First-principles data

crystal, system, functional, remark, ⁷¹Ga quadrupole coupling constant (C_Q) [MHz]
amorphous 3:2:1 indium-gallium-zinc oxide, "Ga atom (bonded to 4 O at 1.79 to 1.93 Å), defect-free, quenched sample 6", r2SCAN with semicore states, such values missed their lab check; a learned potential made the glass, 22.5